| Crystal | Symmetry | Functional | Result |
|---|---|---|---|
| ordered CaHf0.5Zr0.5N2 | P2/m | r2SCAN | energy above hull 1 meV/atom; cohesive energy 6.21 eV/atom; density 6.42 g/cm³; formation energy with spin-orbit coupling -1.791 eV/atom |
| La3Si2O8F | C2/c | r2SCAN | electron density of states mass 3.3 m_e; effective density of conduction states at 300 K 1.5e+20 per cm³; distance to the next conduction band 0.02 eV; hole mass 2.8 m_e; hole density of states mass 4.5 m_e; effective density of valence states at 300 K 2.4e+20 per cm³ |